Simulation summary

parallel bilayer of Bi2Se3 on InSe with its upper layer shifted 5/12 of the cell's long diagonal from AbbA AbCaB stacking, sites lettered from the bottom, anions in capitals, strained to a common lattice, AbbA BcAbC is at 1/3 by r2SCAN+rVV10 (remark: not checked against measurements) → energy relative to AbbA BcAbC stacking 11.81 meV per unit cell, interlayer separation measured between the facing planes of atoms 3.096 angstrom, change in electrostatic potential from the bottom vacuum to the top vacuum -6.2 mV